Simulation summary

Bi$_2$La$_6$SeTe$_3$ (space group C2/m, #12) by r²SCAN+rVV10 → Se-4p N(E$_F$) per eV per Se atom 0.038
AlPd$_3$Zn$_3$ (space group R$\bar{3}$m, #166) by DFT (r2SCAN) → Pd-4d N(E$_F$) per eV per Pd atom 0.14, Zn-3d N(E$_F$) per eV per Zn atom 0.005, Al-3p N(E$_F$) per eV per Al atom 0.44
LaY2Cu4Ge4 (space group Immm) by DFT (r2SCAN) → La-5d N(E$_F$) per eV per La atom 0.38, La-4f N(E$_F$) per eV per La atom 0.036, Y-4d N(E$_F$) per eV per Y atom 0.31, Cu-3d N(E$_F$) per eV per Cu atom 0.092, Ge-4s N(E$_F$) per eV per Ge atom 0.011, Ge-4p N(E$_F$) per eV per Ge atom 0.19
Au$_6$SbZn (space group C2/m, #12) by DFT (r2SCAN) → Au-5d N(E$_F$) per eV per Au atom 0.082, Zn-3d N(E$_F$) per eV per Zn atom 0.007, Sb-5s N(E$_F$) per eV per Sb atom 0.016, Sb-5p N(E$_F$) per eV per Sb atom 0.54
At$_3$Ba$_6$BiTe$_2$ (space group C2/m, #12) by r²SCAN+rVV10 → Ba-5d N(E$_F$) per eV per Ba atom 0.73, Bi-6s N(E$_F$) per eV per Bi atom 0.010, Bi-6p N(E$_F$) per eV per Bi atom 0.057, Te-5s N(E$_F$) per eV per Te atom 0.011, Te-5p N(E$_F$) per eV per Te atom 0.032, At-6p N(E$_F$) per eV per At atom 0.035
Fe$_3$Ga$_2$La (space group P6/mmm, #191) by DFT (r2SCAN) → La-5d N(E$_F$) per eV per La atom 0.59, La-4f N(E$_F$) per eV per La atom 0.084, Fe-3d N(E$_F$) per eV per Fe atom 0.83, Ga-4s N(E$_F$) per eV per Ga atom 0.023, Ga-4p N(E$_F$) per eV per Ga atom 0.25
Pd$_{12}$Sb$_7$Sr$_2$ (space group P$\bar{3}$, #147) by DFT (r2SCAN) → Sr-4d N(E$_F$) per eV per Sr atom 0.45, Pd-4d N(E$_F$) per eV per Pd atom 0.33, Sb-5s N(E$_F$) per eV per Sb atom 0.045, Sb-5p N(E$_F$) per eV per Sb atom 0.57
NaCl-type lutetium monoselenide by DFT (r2SCAN) → Lu-5d N(E$_F$) per eV per Lu atom 0.74, Lu-4f N(E$_F$) per eV per Lu atom 0.002, Se-4p N(E$_F$) per eV per Se atom 0.073